Computed values

Task: estimate the LDA result for Cs2SnCl3I3 (space group Fmm2, No. 42) (remark: doubtful: it includes the strain energy of another functional's geometry).
Answer: energy of formation -1.4 eV/atom

Q: What does PBEsol give for InAlAsSb (space group R3m)?
A: The density of states within about 0.2 eV of the Fermi level is 0.446 states/eV per atom and the mean Fermi velocity is 8.066 10⁵ m/s.

Q: What does PBEsol give for ordered Zn0.5Cd0.5P2 (space group F222, No. 22)?
A: The volume is 20 Å³/atom.

Q: What does PBEsol0 give for Li5TaO5 (space group C2/m, No. 12)?
A: The calculated widest gap near the Fermi level is 6.107 eV and the calculated gap between filled and empty levels is 6.107 eV.

Q: What does PBE give for the (100) surface of LaCo2GeSi (space group I4mm) (6.0 Å film)?
A: The work function is 3.8 eV.

Q: What does PBE give for SnGeCSi5 (space group Amm2, No. 38) (remark: doubtful: the cell and its end members may not have kept one structure)?
A: The energy of mixing from SnGe2Si5 and SnC2Si5 in the Amm2 structure is 164.6 meV/atom.

Q: What does r2SCAN+rVV10 give for Mo4S3Te5 (space group Pm)?
A: The density of states within about 0.4 eV of the Fermi level is 0.324 states/eV per atom.

Q: What does PBE+D3(BJ) give for a 2D sheet of Mo2ReS3Se3 (space group Cm, No. 8) (2L) (remark: doubtful)?
A: The work function is 3.9 eV.

Q: What does PBE give for Hf2ZrSnO8 (space group Cm, No. 8)?
A: The bulk modulus is 168 GPa.

Task: estimate the PW91 result for YIn3N4 (space group Cmmm, No. 65).
Answer: energy of formation -0.4 eV/atom

Q: What does PBE give for the neutral Ga vacancy in InGaPAs (space group R3m, No. 160) (supercell size: 28 atoms, reference: pure elements)?
A: The defect formation energy is 3.6 eV.

Task: estimate the PET-MAD-S 1.6 (machine-learned potential) result for the (100) surface plane of silver(I) sulfide (space group Cmcm, No. 63) (film thickness 7.0 Å).
Answer: surface energy 0.4 J/m2

Task: estimate the HSE06@PBE result for the (0001) surface plane of phenacite-type germanium(IV) nitride (film thickness 6.2 Å).
Answer: calculated smallest direct gap 2.395 eV

Q: What does EAM (force field) give for Mg3Cu5 (space group Amm2, No. 38)?
A: The bulk modulus is 92 GPa.

Q: What does PET-OMAD-S (machine-learned potential) give for the (001) surface plane of HfMoSi (space group Pnma, No. 62) (film thickness 16.3 Å)?
A: The surface energy is 2.6 J/m2.

Task: estimate the HSE06@PBE result for a sheet of InGaS2 (space group R3m) (3 layers) (remark: doubtful).
Answer: ionization energy 6.7 eV

Q: What does HSE06 give for a 2D sheet of arsenic(III) selenide (space group P21/c, No. 14) (1 layer thick)?
A: The ionization energy is 5.7 eV.

Task: estimate the PBE result for ordered Si0.5Ge0.5 (space group P3m1, No. 156).
Answer: calculated widest gap near the Fermi level 0.353 eV and calculated gap between filled and empty levels 0.353 eV
Experimentally, Si0.5Ge0.5 (alloy, amorphous) has an optical gap of 1.45 eV (film, hydrogenated a-Si,Ge:H, about 50 at.% Ge, glow discharge, Tauc plot).

Q: What does LDA give for N replacing O (site 2 of 3) in molybdic oxide-II (space group P21/m, No. 11) (1 out of 24) (remark: doubtful)?
A: The calculated widest gap near the Fermi level is 0.829 eV.
In experiments on undoped MoO3 (α), the band gap is 3.0 eV (approximate, reported values vary from 2.7 to 3.2 eV).

Q: What does PBEsol give for the neutral O vacancy (site 1 of 6) in SnSiGeO6 (space group P1, No. 1) (supercell size: 27 atoms, reference: pure elements)?
A: The defect formation energy is 3.6 eV.

Q: What does r2SCAN+D3(BJ) give for alpha-gallia?
A: The hole mass (harmonic mean over directions) is 1.366 m_e.

Q: What does r2SCAN give for the neutral Sb vacancy (site 1 of 2) in SbNiO3 (space group R3, No. 146) (40-atom host supercell)?
A: The mean outward shift of the defect site's first shell of neighbours is 0.265 Å and the largest shift of a host atom is 0.382 Å.

Q: What does PBE give for the (010) surface plane of WGeSi (space group Cmcm, No. 63) (film thickness 8.1 Å)?
A: The mean distance to the nearest neighbour is 2.592 Å, the distance between the film's outermost nuclei is 7.193 Å and the shortest distance between two atoms is 2.491 Å.

Q: What does PBEsol give for PbSbAsO6 (space group P312, No. 149)?
A: The mean electron mass is 0.34 m_e.

Task: estimate the PET-OMat-S (machine-learned potential) result for the neutral Ti vacancy in titanium monosilicide (space group Cmmm, No. 65) (32-atom host supercell, Si-rich regime).
Answer: defect formation energy 0.4 eV

Q: What does PBE give for the (11-20) surface of ScZnInO4 (space group R3m) (3.4 Å film)?
A: The surface energy is 0.8 J/m2.

Task: estimate the MACE-MPA-0 (machine-learned potential) result for SnGe2SiO8 (space group P-1, No. 2).
Answer: bulk modulus 213 GPa

Task: estimate the PBE result for Mo4BCP2 (space group P-3m1, No. 164).
Answer: density of states within about 0.4 eV of the Fermi level 0.673 states/eV per atom

Task: estimate the LDA result for the (110) surface plane of AuCdSb (space group F-43m, No. 216) (film thickness 9.4 Å).
Answer: calculated band gap 0.0 eV

Q: What does LDA give for the (11-20) surface of CaMg2Bi2 (space group P-3m1) (7.2 Å film)?
A: The ionization energy is 4.5 eV.

Task: estimate the PBE+D3(BJ) result for Ge substituting for Ga in InGaSSe (space group P-6m2) (1 in 8) (remark: doubtful: the moment doesn't fit the electron count, so bands are partly filled on this k-mesh).
Answer: net spin moment of the cell 0.556 μB and largest spin moment on one atom 0.068 μB

Q: What does PBE give for Si2COS (space group Cc, No. 9)?
A: The calculated band gap is 2.7 eV.